With HSE06, we obtain for a neutral In-on-Zn antisite in La2ZnIn in P4/mmm (32-atom cell) a density of states within about 0.4 eV of the Fermi energy of 0.669 states/eV per atom.

With PBEsol, we obtain for Sc2La5Mg in #107 a density of states within about 0.4 eV of the Fermi energy of 1.335 states/eV per atom.

With SG4, we obtain for Cu3Pd2Y2 (100) in #12 (4.4 Å film) a WF of 3.14 eV.

Calculations on CaSr2O3 (10-10) in #164 (9.2 Å film) with HSE06 yield a calculated min. direct gap of 2.343 eV.

Calculations on SnCdPb2Se4 in #166 with r2SCAN+SOC yield a calculated maximum bandgap in the neighbourhood of the Fermi energy of 0.265 eV and a calculated energy gap between occupied and unoccupied states of 0.265 eV.

With LDA, we obtain for a Li dopant on a Cu site (site 1 of 2) in famatinite-type Cu3SbSe4 (1 in 12) (remark: doubtful: it includes the strain energy of another functional's geometry) a substitutional energy of -1.77 eV.

Calculations on a neutral Sc antisite on the Ga site in SnGa2Sc5 in #69 (32-atom cell, from the pure elements) with MACE-MPA-0 (machine-learned potential) yield a defect formation energy of 2.55 eV.

With r2SCAN, we obtain for AlAu2Ti5 (100) in #139 (4.0 Å film) a density of states within about 0.2 eV of the Fermi energy of 1.419 states/eV per atom.

Calculations on a Sn dopant on a Ga site in GaCoRuMn in #216 (1 in 8) with r2SCAN (remark: doubtful) yield a density of states within about 0.4 eV of the Fermi energy of 0.591 states/eV per atom, a spin polarization near the Fermi level of 61.74 %, a total magnetic moment per cell of 26.21 μ_B and a largest single-site spin moment (m_max) of 3.384 μ_B.

Calculations on GaTi3 in #221 with WC (remark: doubtful: it includes the strain energy of another functional's geometry) yield a ΔH_f of -0.34 eV atom⁻¹.

With LDA, we obtain for Ga3RhIr2Mg3 (10-10) in #189 (6.3 Å film) (remark: doubtful: it includes the strain energy of another functional's geometry) a surface energy per unit area of 1.94 J m-2.

With GW (G0W0@PBEsol), we obtain for the (110) surface of zinc-blende InP in F-43m (10.4 Å film) a calculated min. direct gap of 1.834 eV. In experiments on bulk InP (F-43m), the band gap is 1.35 eV (300 K).

With HSE06, we obtain for Ag7Au2 in #189 a density of states within about 0.2 eV of the Fermi energy of 0.242 states/eV per atom.

Calculations on Ga3AuLa3Ge2 (10-10) in #189 (6.3 Å film) with HISS yield a density of states within about 0.2 eV of the Fermi energy of 0.255 states/eV per atom.

Calculations on a Cl dopant on a Te site (next to 4 Pb and 2 Sn) in Sn2Pb2SeTe3 in #12 (8.33% Cl) with PBEsol yield a calculated energy gap between occupied and unoccupied states of 0.000 eV and a calculated maximum bandgap in the neighbourhood of the Fermi energy of 0.234 eV.

Calculations on MoZrSi in #62 with PBEsol yield a cell volume per atom of 16.5 Å3/atom.

Calculations on a Hf dopant on a Nb site in Ru5Nb2Ti3 in #2 (1 in 6) with r2SCAN yield a lattice parameter along the a axis of 3.097 Å, a unit-cell edge length b of 6.947 Å, a cell length c of 6.983 Å, a doped-site bond distance d_avg, averaged over the 14 nearest neighbours of 2.904 Å and a volumetric strain based on volume per atom of 0.556 %.

Calculations on Rb2PBr5 in #107 with WC yield a m_h* (harmonic average over directions) of 1.776 m₀.

With LDA, we obtain for a neutral Te interstitial in Sc8As3Te3Se in R-3m (30-atom cell, from the pure elements) (remark: doubtful: it includes the strain energy of another functional's geometry) a defect formation energy of -3.73 eV.

Calculations on In substituting for Sn (site 2 of 2) in ZrNbSn2S8 in Pm (1 in 8) with r2SCAN+D3(BJ) yield a substitutional energy of -0.39 eV.

With HSE06, we obtain for Sc5Ag4Si in P4/mmm a density of states within about 0.4 eV of the Fermi energy of 0.600 states/eV per atom.

With r2SCAN, we obtain for BaMgPt2Al in I-4m2 a ΔH_f of -0.90 eV atom⁻¹.

Calculations on a sheet of Sn3TeSe8 in #166 (2 layers) with HSE06+D3(BJ) (remark: doubtful: this k-mesh is coarse for a metal) yield an E_vac − E_VBM of 5.93 eV.

With HSE12, we obtain for the (100) surface of CoAg3Cu2 in C2/m (4.1 Å film) a density of states within about 0.2 eV of the Fermi energy of 0.274 states/eV per atom, a spin polarization near the Fermi level of -9.52 % and a largest single-site spin moment (m_max) of 1.998 μ_B.

Calculations on Au substituting for Pd in Hf2FePdCu2Al2 in Pmm2 (1 in 4) with r2SCAN yield a lattice parameter along the a axis of 4.384 Å, a unit-cell edge length b of 4.380 Å, a cell length c of 6.297 Å, a doped-site bond distance d_avg, averaged over the 8 nearest neighbours of 2.757 Å and a volumetric strain based on volume per atom of 0.644 %.

Calculations on Ag2GeSSe2 in #36 with B3LYP yield a calculated maximum bandgap in the neighbourhood of the Fermi energy of 1.334 eV and a calculated energy gap between occupied and unoccupied states of 1.334 eV.

With WC, we obtain for the (100) surface of PbS2 in Pnnm (10.8 Å film) an E_vac − E_VBM of 4.47 eV.

Calculations on ZrIrPdAl in F-43m with PBEsol yield a density of states within about 0.4 eV of the Fermi energy of 0.577 states/eV per atom.

Calculations on a Pt dopant on a Cu site in Al4CuRh3La2 in #115 (1 in 4) with rev-vdW-DF2 yield a density of states within about 0.4 eV of the Fermi energy of 0.716 states/eV per atom.

With HSE06+D3(BJ), we obtain for an Y dopant on a Ta site (site 3 of 3) in 4H(a)-tantalum diselenide (25% Y) a density of states within about 0.4 eV of the Fermi energy of 0.590 states/eV per atom.

With r2SCAN, we obtain for Cu5NiRu2 (11-20) in #156 (5.1 Å film) a surface energy per unit area of 2.17 J m-2.

With r2SCAN-L, we obtain for a neutral Ga monovacancy in Ga2CdSiO6 in #164 (40-atom cell) a total magnetic moment per cell of 3 μ_B and a largest single-site spin moment (m_max) of 0.657 μ_B.